Simulation summary

Task: estimate the HSE result for Li2TaNbO6 in R3 (remark: doubtful: it includes the strain energy of another functional's geometry).
Answer: E$_{mix}$ (ref. LiNbO$_3$ and LiTaO$_3$, both R3c) 2.489 meV atom⁻¹